DFT results

Compound & Symmetry & Case & Theory & Substitution energy [eV] \\
\hline
monoclinic Ta₂WMoC₄ & C2 & sulfur dopant on a carbon site (next to 2 Mo, 3 Ta and 1 W), site fraction 1/12 & PET-OMAD-S (machine-learned potential) & -0.95 \\